compound	case	functional	remark	O K-edge absorption onset shift relative to the same atom without the defect [eV]	O K-edge absorption centroid shift relative to the same atom without the defect [eV]
low-density a-InGaZnO4 (ρ = 5.24 g/cm³)	O atom (of a hydroxyl; neighbours Ga at 1.94 Å (which has 4 O), Zn at 2.11 Å (4 O), In at 2.24 Å (6 O); H at 0.974 Å; 0.97 Å from the defect) at interstitial H (charge +1; as a hydroxyl; nearest metals Ga at 2.3 Å, Zn at 2.6 Å, In at 2.6 Å, Zn at 3.1 Å and Zn at 3.4 Å)	LAK with a full core hole on r2SCAN geometries	such values missed their lab check; a learned potential made the glass	2.10	0.82
In-Ga-O in the amorphous phase (In:Ga at. ratio 2:1)	O atom (neighbours Ga at 1.92 Å (which has 6 O), Ga at 1.97 Å (5 O), In at 2.06 Å (5 O); 2.52 Å from the defect) at an O vacancy (charge 0; the missing O was bonded to 2 In and 1 Ga; nearest metals Ga at 1.5 Å, In at 1.9 Å, In at 2.4 Å, In at 3.2 Å and Ga at 3.3 Å)	r2SCAN with half a core hole	such values missed their lab check; a learned potential made the glass	-0.32	-0.26
In-Zn-O in the amorphous phase (In:Zn at. ratio 5:1)	O atom (of a hydroxyl; neighbours Zn at 2.17 Å (which has 5 O), In at 2.19 Å (5 O), In at 2.34 Å (6 O); H at 0.969 Å; 0.97 Å from the defect) at interstitial H (charge +1; as a hydroxyl; nearest metals Zn at 2.5 Å, In at 2.6 Å, In at 2.6 Å, In at 3.0 Å and Zn at 3.2 Å)	LAK with a full core hole on r2SCAN geometries	such values missed their lab check; a learned potential made the glass	1.58	0.72
Ga-Zn-O in the amorphous phase (Ga:Zn at. ratio 1:1)	O atom (neighbours Zn at 1.98 Å (which has 4 O), Zn at 1.98 Å (4 O), Zn at 2.01 Å (4 O), Zn at 2.03 Å (4 O); 2.69 Å from the defect) at an O vacancy (charge +2; the missing O was bonded to 1 Ga and 2 Zn; nearest metals Zn at 1.9 Å, Ga at 2.4 Å, Zn at 2.4 Å, Ga at 2.7 Å and Zn at 2.8 Å)	LAK with a full core hole on r2SCAN geometries	such values missed their lab check; a learned potential made the glass	0.39	-0.08
amorphous 2:3:1 indium-gallium-zinc oxide	O atom (neighbours Ga at 1.90 Å (which has 4 O), Zn at 2.03 Å (4 O), In at 2.08 Å (4 O), In at 2.41 Å (5 O); 2.58 Å from the defect) at an O vacancy (charge +2; the missing O was bonded to 4 In; nearest metals In at 2.0 Å, In at 2.3 Å, In at 2.3 Å, In at 2.4 Å and Ga at 3.8 Å)	r2SCAN with a full core hole	such values missed their lab check; a learned potential made the glass; includes a lasting rearrangement of the glass	0.02	-0.24
a-Ga2O3	O atom (neighbours Ga at 1.89 Å (which has 4 O), Ga at 1.91 Å (4 O), Ga at 2.01 Å (5 O); 1.68 Å from the defect) at an O vacancy (charge +2; the missing O was bonded to 3 Ga; nearest metals Ga at 1.6 Å, Ga at 2.0 Å, Ga at 2.1 Å, Ga at 3.6 Å and Ga at 3.6 Å)	r2SCAN with half a core hole	such values missed their lab check; a learned potential made the glass; includes a lasting rearrangement of the glass	0.40	-0.38